{"formula": "Al6As5Sb", "sg": "P-4m2", "case": "Sn replacing Al (site 3 of 3), 1 in 12", "xc": "r2SCAN+D3(BJ)-ATM+SOC", "remark": "doubtful: it includes the strain energy of another functional's geometry", "substitution energy E_sub [eV]": 1.75}
{"formula": "HfZrCN", "sg": "I-4m2", "xc": "PET-OMat-S (machine-learned potential)", "ΔEf [eV atom⁻¹]": -1.44}
{"formula": "AlNb2Ru3", "sg": "P4/mmm", "xc": "MS0", "mean density of states in a window of roughly ±0.2 eV centred on EF [states/eV per atom]": 0.667}
{"formula": "GeHgRb2Se4(1 0 0)", "sg": "I-4", "case": "7.7 Å film", "xc": "DFT-LDA", "calculated band gap [eV]": 1.36}
{"formula": "Ag2AlAu5(1 0 0)", "sg": "Pbam", "case": "11.2 Å film", "xc": "DFT (PBEsol)", "average nearest-neighbor distance [Å]": 2.665, "slab thickness d between the centres of the outermost atoms [Å]": 10.23, "shortest interatomic distance [Å]": 2.572}
{"formula": "Al2CoY(0 0 1)", "sg": "Cmcm", "case": "3.5 Å film", "xc": "SOGGA", "remark": "doubtful: it includes the strain energy of another functional's geometry", "surface energy [J/m²]": 1.93}
{"formula": "Mg5Pt3", "sg": "I4/mcm", "xc": "HSE06 hybrid DFT", "mean density of states in a window of roughly ±0.4 eV centred on EF [states/eV per atom]": 0.310}
{"formula": "BGaInP3(0 1 0)", "sg": "Cm", "case": "9.1 Å film", "xc": "MS1", "EA [eV]": 4.13}
{"formula": "IrZnZr2(0 0 1)", "sg": "P2_1/m", "case": "12.2 Å film", "xc": "r2SCAN meta-GGA", "surface energy [J/m²]": 2.11}
{"formula": "LaTa2N4", "sg": "Cmcm", "case": "neutral N vacancy (next to 2 Ta), 42-atom cell", "xc": "DFT (PBEsol)", "mean density of states in a window of roughly ±0.4 eV centred on EF [states/eV per atom]": 0.229}
{"formula": "Pd8Al7Ga", "sg": "I4/mmm", "case": "close pair", "xc": "PET-OMat-S (machine-learned potential)", "pair binding energy (negative = bound) [eV]": -0.009}
{"formula": "GeO8TiZr2", "sg": "C222", "case": "Nb replacing Ti, 1 in 4", "xc": "r2SCAN meta-GGA", "calculated maximum gap around the Fermi energy [eV]": 3.214, "calculated energy gap between occupied and unoccupied states [eV]": 0.000}
{"formula": "TiTaAlC", "sg": "P-6m2", "case": "B substituting for C, 1 in 8", "xc": "DFT (PBEsol)", "substitution energy E_sub [eV]": 0.92}
{"formula": "CaFeNiSi2", "sg": "I-4m2", "case": "Cr replacing Fe, 1 in 5", "xc": "HSE06 hybrid DFT", "mean density of states in a window of roughly ±0.4 eV centred on EF [states/eV per atom]": 0.343, "spin polarization P close to the Fermi level [%]": 12.46, "net spin magnetization integrated over the cell [μB]": 14.18, "largest local magnetic moment (spin contribution) [μB]": 3.333}
{"formula": "NbO", "sg": "Pm-3m", "case": "Mg replacing Nb, 1 in 12", "xc": "HSE06 hybrid DFT", "substitution energy E_sub [eV]": 0.37}
{"formula": "IrO2", "sg": "P4_2/mnm", "case": "Co replacing Ir, 12.5% Co", "xc": "DFT (PBEsol)", "mean density of states in a window of roughly ±0.4 eV centred on EF [states/eV per atom]": 0.513}